ZnO, Cu on the Zn site (Cu_{Zn}), charge +1, spin 1, about C1 symmetry, nucleus: Zn with 4 O at 1.95 to 2.04 Å, 3.21 Å from the atom with the most spin, mean of 3 alike | hybrid DFT (HSE06) | ⁶⁷Zn quadrupolar coupling constant CQ 11.4 MHz | asymmetry parameter η 0.42 | Voronoi spin population of the atom 0.003 electrons | net s-electron spin within the atom's projector augmented-wave sphere -0.002 electrons | d-projected spin magnetization within the atom's PAW sphere 0.005 electrons
InGaZnO4 [P2/m, #10], Os on the Ga site (Os_{Ga}), Ga and Zn ordered in rows, charge +2, spin 1/2, about Cs symmetry, nucleus: Zn with 4 O at 1.92 to 2.05 Å, 3.26 Å from the atom with the most spin, mean of 2 alike | PBEsol on HSE06 geometries | ⁶⁷Zn quadrupolar coupling constant CQ 13.5 MHz | Voronoi spin population of the atom 0.007 electrons